Relaxed structures from a DFT study of Au on Cd's site in CdTe (F-43m)

They can include metastable forms and reference structures, such as a clean host or a free molecule. Learned potentials proposed many of the starting structures, and made any amorphous part.

A periodic cell (AuCd107Te108, charge -1), relaxed in HSE06:
216
Lattice="0 0 19.6721 0 19.6724 0 -19.6724 0 0" pbc="T T T"
Cd -13.138 0 0
Cd -6.535 0 0
Cd -16.431 3.242 0.04
Cd -9.836 3.274 0
Cd 0 6.535 0
Cd -13.12 6.553 0.002
Cd -16.399 9.837 0
Cd -9.836 9.836 0
Cd -3.274 9.836 0
Cd -6.553 13.12 0.002
Cd 0 13.138 0
Cd -9.837 16.399 0
Cd -3.242 16.431 0.04
Te -18.081 1.591 1.591
Te -11.48 1.638 1.638
Te -4.903 1.638 1.639
Te -14.756 4.916 1.636
Te -8.195 4.916 1.64
Te -1.638 4.903 1.639
Te -18.035 8.192 1.638
Te -11.476 8.197 1.639
Te -4.916 8.195 1.64
Te -14.757 11.477 1.64
Te -8.197 11.476 1.639
Te -1.638 11.48 1.638
Te -18.034 14.77 1.638
Te -11.477 14.757 1.64
Te -4.916 14.756 1.636
Te -14.77 18.034 1.639
Te -8.192 18.035 1.638
Te -1.591 18.081 1.591
Cd -16.431 0.04 3.241
Cd -19.633 3.242 3.242
Cd -0.04 16.431 3.241
Cd -3.242 19.633 3.241
Cd -9.837 0 3.274
Cd -13.123 3.278 3.278
Cd -6.544 3.268 3.268
Cd -16.395 6.55 3.278
Cd -3.268 6.544 3.268
Cd -9.835 6.555 3.276
Cd -13.118 9.838 3.276
Cd -6.555 9.835 3.276
Cd 0 9.837 3.273
Cd -16.405 13.129 3.267
Cd -9.838 13.118 3.276
Cd -3.278 13.123 3.278
Cd -13.129 16.405 3.267
Cd -6.55 16.395 3.278
Te -14.757 1.636 4.916
Te -8.195 1.64 4.916
Te -1.639 1.639 4.903
Te -18.036 4.916 4.916
Te -11.475 4.918 4.918
Te -4.916 4.916 4.917
Te -14.755 8.197 4.918
Te -8.196 8.196 4.918
Te -1.64 8.195 4.916
Te -18.033 11.477 4.916
Te -11.476 11.476 4.918
Te -4.918 11.475 4.918
Te -14.756 14.756 4.916
Te -8.197 14.755 4.918
Te -1.636 14.757 4.916
Te -18.034 18.034 4.903
Te -11.477 18.033 4.916
Te -4.916 18.036 4.916
Cd 0 0 6.535
Cd -16.395 3.278 6.549
Cd -3.268 3.268 6.544
Cd -16.405 16.405 6.544
Cd -3.278 16.395 6.549
Cd -13.12 0.003 6.553
Cd -6.553 -0.002 6.553
Cd -9.835 3.277 6.554
Cd -13.117 6.556 6.556
Cd -6.554 6.554 6.553
Cd 0.002 6.553 6.553
Cd -16.396 9.838 6.554
Cd -9.836 9.837 6.555
Cd -3.277 9.835 6.554
Cd -13.119 13.119 6.553
Cd -6.556 13.117 6.556
Cd -0.003 13.12 6.552
Cd -9.837 16.396 6.554
Te -18.035 1.638 8.192
Te -11.476 1.639 8.197
Te -4.916 1.64 8.196
Te -14.754 4.918 8.197
Te -8.196 4.918 8.197
Te -1.64 4.916 8.196
Te -18.033 8.197 8.197
Te -11.475 8.197 8.197
Te -4.918 8.196 8.197
Te -14.755 11.476 8.196
Te -8.197 11.475 8.197
Te -1.639 11.476 8.197
Te -18.033 14.757 8.195
Te -11.476 14.755 8.196
Te -4.918 14.754 8.197
Te -14.757 18.033 8.195
Te -8.197 18.033 8.197
Te -1.638 18.035 8.192
Cd -16.399 0 9.836
Cd -9.836 0.001 9.836
Cd -3.274 0 9.836
Cd -13.118 3.277 9.837
Cd -6.555 3.277 9.835
Cd 0 3.274 9.836
Cd -16.396 6.555 9.837
Cd -9.836 6.556 9.836
Cd -3.277 6.555 9.835
Cd -13.117 9.836 9.836
Cd -6.556 9.836 9.836
Cd -0.001 9.836 9.836
Cd -16.396 13.118 9.835
Cd -9.837 13.117 9.836
Cd -3.277 13.118 9.837
Cd -13.118 16.396 9.835
Cd -6.555 16.396 9.837
Cd 0 16.399 9.836
Te -14.756 1.64 11.477
Te -8.196 1.639 11.476
Te -1.637 1.637 11.48
Te -18.032 4.916 11.477
Te -11.476 4.918 11.476
Te -4.917 4.917 11.476
Te -14.755 8.196 11.476
Te -8.197 8.197 11.476
Te -1.639 8.196 11.476
Te -18.033 11.476 11.476
Te -11.475 11.475 11.475
Te -4.918 11.476 11.476
Te -14.754 14.754 11.475
Te -8.196 14.754 11.476
Te -1.64 14.756 11.477
Te -18.035 18.035 11.48
Te -11.475 18.033 11.476
Te -4.916 18.032 11.477
Cd -13.12 -0.002 13.119
Cd -6.553 0.002 13.119
Cd 0 0 13.137
Cd -16.405 3.268 13.128
Cd -9.837 3.277 13.118
Cd -3.278 3.278 13.123
Cd -13.119 6.554 13.119
Cd -6.556 6.556 13.116
Cd -0.002 6.553 13.119
Cd -16.396 9.835 13.118
Cd -9.836 9.836 13.116
Cd -3.277 9.837 13.118
Cd -13.117 13.117 13.116
Cd -6.554 13.119 13.118
Cd 0.002 13.12 13.119
Cd -16.395 16.395 13.122
Cd -9.835 16.396 13.118
Cd -3.268 16.405 13.128
Te -18.033 1.638 14.769
Te -11.477 1.64 14.757
Te -4.916 1.635 14.757
Te -14.756 4.916 14.756
Te -8.197 4.917 14.755
Te -1.635 4.916 14.757
Te -18.032 8.195 14.757
Te -11.476 8.196 14.755
Te -4.917 8.197 14.755
Te -14.754 11.475 14.754
Te -8.196 11.476 14.755
Te -1.64 11.477 14.757
Te -18.036 14.756 14.756
Te -11.475 14.754 14.754
Te -4.916 14.756 14.756
Te -14.756 18.036 14.756
Te -8.195 18.032 14.757
Te -1.638 18.033 14.769
Cd -9.836 0 16.398
Cd -3.242 0.039 16.43
Cd -0.039 3.242 16.43
Cd -13.128 3.268 16.404
Cd -6.549 3.278 16.394
Cd -16.405 6.544 16.404
Cd -3.278 6.549 16.394
Cd -9.837 6.555 16.396
Cd -13.118 9.835 16.396
Cd -6.555 9.837 16.396
Cd 0 9.836 16.398
Cd -16.395 13.123 16.394
Cd -9.835 13.118 16.396
Cd -3.268 13.128 16.404
Cd -19.633 16.431 16.43
Cd -13.123 16.394 16.394
Cd -6.544 16.405 16.404
Cd -16.431 19.633 16.43
Te -14.769 1.639 18.033
Te -8.192 1.637 18.035
Te -18.033 4.903 18.034
Te -11.477 4.916 18.033
Te -4.916 4.915 18.037
Te -14.756 8.195 18.033
Te -8.196 8.196 18.033
Te -1.637 8.192 18.035
Te -18.035 11.48 18.035
Te -11.476 11.476 18.033
Te -4.916 11.477 18.033
Te -14.756 14.756 18.036
Te -8.195 14.756 18.033
Te -1.639 14.769 18.033
Te -11.48 18.035 18.035
Te -4.903 18.033 18.034
Te -1.592 1.592 18.08
Te -18.081 18.082 18.081
Cd -3.242 3.242 19.633
Cd -16.431 16.431 19.632
Au -0.002 0.002 19.67
Cd -6.553 6.553 19.67
Cd -13.12 13.12 19.67

A periodic cell (AuCd107Te108, net moment 1 μB), relaxed in HSE06:
216
Lattice="0 0 19.6721 0 19.6724 0 -19.6724 0 0" pbc="T T T"
Cd -16.468 3.234 0.025
Cd -9.837 3.271 0.001
Cd -13.133 6.537 0.007
Cd -0.006 6.557 0.005
Cd -16.394 9.834 0.002
Cd -9.834 9.84 0.002
Cd -3.28 9.834 -0.002
Cd -19.669 13.109 0
Cd -13.118 13.12 0
Cd -6.534 13.142 0
Cd -9.837 16.4 0
Cd -13.134 19.665 0.008
Te -11.484 1.635 1.637
Te -4.892 1.646 1.622
Te -14.787 4.889 1.636
Te -8.193 4.91 1.637
Te -1.644 4.922 1.642
Te -18.033 8.196 1.641
Te -11.477 8.186 1.634
Te -4.923 8.198 1.638
Te -14.747 11.469 1.639
Te -8.185 11.493 1.631
Te -1.639 11.471 1.639
Te -18.021 14.733 1.643
Te -11.478 14.761 1.639
Te -4.87 14.798 1.62
Te -14.78 18.032 1.641
Te -8.19 18.039 1.633
Te -1.501 18.089 1.578
Te -18.132 1.585 1.656
Cd -3.206 0.028 3.228
Cd -16.424 0.015 3.27
Cd -9.837 0 3.272
Cd -19.667 3.302 3.29
Cd -13.124 3.275 3.277
Cd -6.542 3.272 3.268
Cd -16.392 6.559 3.281
Cd -9.833 6.552 3.275
Cd -3.281 6.56 3.276
Cd -13.105 9.833 3.278
Cd -6.558 9.844 3.274
Cd 0.001 9.834 3.28
Cd -16.383 13.103 3.286
Cd -9.831 13.126 3.273
Cd -3.271 13.124 3.269
Cd -19.633 16.398 3.273
Cd -13.128 16.401 3.272
Cd -6.537 16.408 3.265
Te -14.762 1.636 4.916
Te -8.19 1.637 4.908
Te -1.629 1.652 4.931
Te -18.028 4.931 4.933
Te -11.476 4.913 4.913
Te -4.919 4.918 4.917
Te -14.748 8.196 4.918
Te -8.196 8.199 4.912
Te -1.642 8.199 4.92
Te -18.03 11.47 4.922
Te -11.466 11.48 4.913
Te -4.914 11.487 4.908
Te -14.749 14.751 4.921
Te -8.181 14.768 4.904
Te -1.629 14.77 4.902
Te -18.021 18.03 4.937
Te -11.478 18.034 4.911
Te -4.868 18.052 4.873
Cd -6.533 -0.001 6.529
Cd -19.668 13.123 6.55
Cd -9.831 16.4 6.547
Cd -3.271 16.404 6.547
Cd -19.669 -0.001 6.563
Cd -13.118 0 6.552
Cd -16.391 3.279 6.56
Cd -9.834 3.273 6.551
Cd -3.284 3.283 6.563
Cd -13.112 6.553 6.558
Cd -6.56 6.559 6.554
Cd -0.004 6.565 6.565
Cd -16.389 9.833 6.561
Cd -9.834 9.837 6.555
Cd -3.281 9.843 6.552
Cd -13.107 13.115 6.557
Cd -6.556 13.122 6.55
Cd -16.383 16.387 6.569
Te -18.031 1.641 8.201
Te -11.475 1.637 8.194
Te -4.921 1.637 8.197
Te -14.75 4.916 8.202
Te -8.201 4.917 8.193
Te -1.642 4.92 8.201
Te -18.03 8.197 8.203
Te -11.473 8.197 8.196
Te -4.921 8.202 8.192
Te -14.748 11.475 8.197
Te -8.194 11.481 8.191
Te -1.639 11.483 8.189
Te -18.03 14.751 8.201
Te -11.466 14.76 8.193
Te -4.914 14.764 8.185
Te -14.747 18.033 8.203
Te -8.185 18.041 8.179
Te -1.638 18.034 8.2
Cd -16.394 -0.002 9.838
Cd -3.28 0.001 9.838
Cd -13.115 3.272 9.841
Cd -6.567 3.276 9.836
Cd -0.002 3.279 9.838
Cd -16.393 6.553 9.841
Cd -9.839 6.555 9.837
Cd -3.285 6.561 9.835
Cd -13.113 9.834 9.839
Cd -6.56 9.838 9.834
Cd -0.003 9.841 9.832
Cd -16.389 13.112 9.84
Cd -9.834 13.117 9.835
Cd -3.281 13.12 9.829
Cd -13.106 16.395 9.839
Cd -6.558 16.399 9.828
Cd 0.001 16.392 9.838
Cd -9.834 19.67 9.832
Te -14.757 1.635 11.484
Te -8.203 1.637 11.48
Te -1.642 1.64 11.476
Te -18.033 4.914 11.482
Te -11.478 4.914 11.48
Te -4.927 4.92 11.471
Te -14.752 8.193 11.48
Te -8.2 8.198 11.474
Te -1.642 8.2 11.472
Te -18.03 11.47 11.475
Te -11.474 11.477 11.476
Te -4.921 11.481 11.47
Te -14.748 14.755 11.477
Te -8.197 14.76 11.473
Te -1.642 14.753 11.473
Te -18.033 18.032 11.476
Te -11.479 18.039 11.487
Te -4.923 18.034 11.474
Cd -6.556 0.002 13.119
Cd -16.403 3.268 13.126
Cd -9.847 3.271 13.124
Cd -3.287 3.282 13.111
Cd -13.12 6.55 13.122
Cd -6.566 6.555 13.116
Cd -0.004 6.559 13.113
Cd -16.393 9.831 13.119
Cd -9.84 9.835 13.117
Cd -3.285 9.837 13.11
Cd -13.112 13.115 13.119
Cd -6.561 13.118 13.113
Cd -0.004 13.108 13.108
Cd -16.392 16.392 13.114
Cd -9.834 16.398 13.12
Cd -3.282 16.396 13.112
Cd -13.135 19.665 13.136
Cd -0.006 19.667 13.115
Te -1.649 4.923 14.749
Te -18.029 14.74 14.742
Te -18.052 1.635 14.767
Te -11.49 1.634 14.769
Te -4.915 1.64 14.754
Te -14.762 4.909 14.763
Te -8.204 4.914 14.757
Te -18.033 8.191 14.758
Te -11.478 8.192 14.758
Te -4.927 8.201 14.751
Te -14.75 11.471 14.756
Te -8.201 11.479 14.754
Te -1.642 11.471 14.751
Te -11.477 14.76 14.759
Te -4.92 14.754 14.753
Te -14.79 18.037 14.785
Te -8.194 18.035 14.762
Te -1.645 18.03 14.75
Cd -9.837 -0.001 16.401
Cd -3.239 0.038 16.402
Cd -13.146 3.259 16.413
Cd -6.554 3.28 16.392
Cd -0.037 3.271 16.402
Cd -16.403 6.547 16.404
Cd -9.847 6.548 16.4
Cd -3.287 6.561 16.389
Cd -13.115 9.832 16.399
Cd -6.567 9.836 16.395
Cd -0.002 9.834 16.393
Cd -16.391 13.112 16.393
Cd -9.835 13.121 16.398
Cd -3.286 13.107 16.388
Cd -19.67 16.381 16.371
Cd -13.124 16.395 16.398
Cd -6.543 16.403 16.4
Cd -16.471 19.649 16.442
Te -8.191 1.638 18.034
Te -18.051 4.907 18.038
Te -11.49 4.903 18.038
Te -4.915 4.918 18.031
Te -14.757 8.189 18.037
Te -8.204 8.192 18.035
Te -1.642 8.196 18.031
Te -18.031 11.47 18.031
Te -11.476 11.478 18.035
Te -4.922 11.474 18.034
Te -1.631 14.739 18.02
Te -14.763 14.757 18.036
Te -8.19 14.764 18.035
Te -11.484 18.035 18.037
Te -4.893 18.049 18.026
Te -14.799 1.62 18.053
Te -1.587 1.598 18.074
Te -18.135 18.015 18.09
Au -19.622 0.034 19.64
Cd -3.239 3.271 19.633
Cd -3.209 16.441 19.643
Cd -6.541 0.002 19.669
Cd -6.556 6.553 19.669
Cd -16.424 16.401 19.66

A periodic cell (AuCd107Te108, charge -1), relaxed in HSE06:
216
Lattice="0 0 19.6721 0 19.6724 0 -19.6724 0 0" pbc="T T T"
Cd -13.137 0.001 -0.001
Cd -6.535 0 0
Au 0.001 0.003 -0.002
Cd -16.431 3.242 0.039
Cd -9.836 3.274 -0.001
Cd 0 6.536 0
Cd -13.119 6.554 0.001
Cd -16.399 9.837 -0.001
Cd -9.836 9.837 -0.001
Cd -3.274 9.837 -0.001
Cd -6.553 13.12 0.001
Cd 0 13.138 -0.001
Cd -9.836 16.399 -0.001
Cd -3.241 16.432 0.039
Te -18.081 1.592 1.592
Te -11.48 1.638 1.637
Te -4.903 1.639 1.639
Te -14.756 4.917 1.636
Te -8.195 4.916 1.64
Te -1.638 4.903 1.639
Te -18.035 8.193 1.637
Te -11.475 8.197 1.639
Te -4.915 8.196 1.64
Te -14.757 11.478 1.639
Te -8.197 11.476 1.639
Te -1.638 11.48 1.637
Te -18.034 14.77 1.638
Te -11.477 14.757 1.639
Te -4.916 14.757 1.636
Te -14.769 18.034 1.638
Te -8.192 18.035 1.638
Te -1.591 18.082 1.59
Cd -16.431 0.04 3.241
Cd -19.633 3.242 3.242
Cd -0.04 16.432 3.241
Cd -3.241 19.633 3.24
Cd -9.836 0.001 3.273
Cd -13.123 3.279 3.278
Cd -6.545 3.269 3.268
Cd -3.268 6.545 3.267
Cd -16.394 6.55 3.277
Cd -9.835 6.555 3.276
Cd -13.118 9.838 3.275
Cd -6.555 9.836 3.276
Cd 0 9.837 3.273
Cd -16.405 13.129 3.267
Cd -9.837 13.118 3.276
Cd -3.278 13.124 3.277
Cd -13.128 16.405 3.267
Cd -6.55 16.395 3.278
Te -14.756 1.636 4.916
Te -8.195 1.64 4.916
Te -1.639 1.639 4.903
Te -18.036 4.916 4.916
Te -11.475 4.918 4.918
Te -4.916 4.917 4.916
Te -14.755 8.198 4.917
Te -8.196 8.197 4.917
Te -1.639 8.196 4.916
Te -18.033 11.478 4.915
Te -11.476 11.476 4.917
Te -4.918 11.475 4.918
Te -14.756 14.757 4.916
Te -8.197 14.755 4.918
Te -1.636 14.757 4.916
Te -18.034 18.034 4.902
Te -11.477 18.033 4.916
Te -4.916 18.037 4.916
Cd 0 0.001 6.535
Cd -16.395 3.279 6.549
Cd -3.268 3.268 6.544
Cd -16.405 16.406 6.543
Cd -3.278 16.395 6.549
Cd -13.12 0.003 6.552
Cd -6.553 -0.001 6.552
Cd -9.835 3.277 6.554
Cd -19.67 6.553 6.552
Cd -13.117 6.557 6.555
Cd -6.554 6.554 6.553
Cd -16.396 9.838 6.554
Cd -9.836 9.837 6.555
Cd -3.276 9.836 6.554
Cd -13.119 13.12 6.553
Cd -6.556 13.117 6.555
Cd -0.003 13.12 6.552
Cd -9.837 16.397 6.554
Te -18.035 1.638 8.192
Te -11.476 1.64 8.196
Te -4.916 1.64 8.195
Te -14.754 4.918 8.197
Te -8.196 4.918 8.196
Te -1.639 4.916 8.195
Te -18.033 8.197 8.196
Te -11.475 8.197 8.197
Te -4.917 8.196 8.196
Te -14.755 11.477 8.196
Te -8.197 11.476 8.197
Te -1.639 11.476 8.196
Te -18.033 14.757 8.195
Te -11.476 14.755 8.196
Te -4.918 14.755 8.197
Te -14.757 18.033 8.195
Te -8.197 18.034 8.197
Te -1.638 18.035 8.192
Cd -16.399 0.001 9.835
Cd -9.836 0.001 9.836
Cd -3.274 0.001 9.836
Cd -13.118 3.277 9.836
Cd -6.554 3.277 9.835
Cd 0 3.274 9.836
Cd -16.396 6.555 9.837
Cd -9.836 6.557 9.835
Cd -3.276 6.555 9.835
Cd -13.117 9.837 9.835
Cd -6.556 9.837 9.835
Cd 0 9.837 9.836
Cd -16.396 13.119 9.834
Cd -9.836 13.117 9.835
Cd -3.276 13.118 9.837
Cd -13.118 16.397 9.834
Cd -6.555 16.397 9.836
Cd 0 16.399 9.835
Te -14.756 1.64 11.476
Te -8.196 1.639 11.476
Te -1.637 1.638 11.48
Te -18.032 4.916 11.477
Te -11.476 4.918 11.476
Te -4.917 4.918 11.475
Te -14.755 8.197 11.476
Te -8.196 8.197 11.475
Te -1.639 8.197 11.476
Te -18.033 11.476 11.475
Te -11.475 11.476 11.475
Te -4.917 11.476 11.476
Te -14.755 14.755 11.475
Te -8.196 14.755 11.476
Te -1.639 14.757 11.477
Te -18.035 18.035 11.48
Te -11.475 18.034 11.475
Te -4.916 18.033 11.477
Cd -13.119 -0.001 13.119
Cd -6.552 0.003 13.119
Cd 0 0 13.137
Cd -16.405 3.268 13.128
Cd -9.837 3.277 13.117
Cd -3.278 3.278 13.123
Cd -13.119 6.554 13.118
Cd -6.556 6.556 13.116
Cd -0.002 6.553 13.119
Cd -16.396 9.836 13.117
Cd -9.836 9.837 13.116
Cd -3.276 9.838 13.117
Cd -19.67 13.12 13.119
Cd -13.117 13.117 13.116
Cd -6.554 13.119 13.118
Cd -16.394 16.395 13.122
Cd -9.835 16.397 13.117
Cd -3.268 16.405 13.127
Te -18.033 1.639 14.769
Te -11.476 1.64 14.756
Te -4.915 1.636 14.757
Te -14.756 4.917 14.755
Te -8.196 4.918 14.754
Te -1.635 4.916 14.756
Te -18.032 8.196 14.756
Te -11.476 8.197 14.754
Te -4.917 8.197 14.754
Te -14.754 11.476 14.754
Te -8.196 11.476 14.754
Te -1.639 11.477 14.756
Te -18.036 14.757 14.756
Te -11.475 14.755 14.754
Te -4.916 14.756 14.755
Te -14.756 18.037 14.755
Te -8.195 18.033 14.756
Te -1.638 18.034 14.769
Cd -9.836 0.001 16.398
Cd -3.242 0.039 16.431
Cd -0.04 3.242 16.43
Cd -13.128 3.269 16.403
Cd -6.549 3.278 16.394
Cd -16.405 6.545 16.404
Cd -3.278 6.55 16.394
Cd -9.837 6.555 16.395
Cd -13.118 9.836 16.395
Cd -6.554 9.837 16.395
Cd 0 9.837 16.398
Cd -16.394 13.123 16.394
Cd -9.835 13.118 16.395
Cd -3.268 13.129 16.404
Cd -19.633 16.431 16.43
Cd -13.123 16.395 16.393
Cd -6.545 16.405 16.404
Cd -16.431 19.633 16.43
Te -14.769 1.639 18.033
Te -8.192 1.638 18.034
Te -18.033 4.903 18.033
Te -11.477 4.916 18.032
Te -4.915 4.916 18.036
Te -14.756 8.196 18.032
Te -8.196 8.197 18.033
Te -1.637 8.192 18.034
Te -18.035 11.48 18.034
Te -11.476 11.476 18.033
Te -4.916 11.477 18.032
Te -14.756 14.757 18.036
Te -8.195 14.757 18.032
Te -1.639 14.769 18.033
Te -11.48 18.035 18.034
Te -4.904 18.033 18.033
Te -1.591 1.591 18.081
Te -18.081 18.081 18.08
Cd -3.242 3.242 19.632
Cd -16.431 16.431 19.632
Cd -6.553 6.553 19.67
Cd -13.12 13.12 19.669
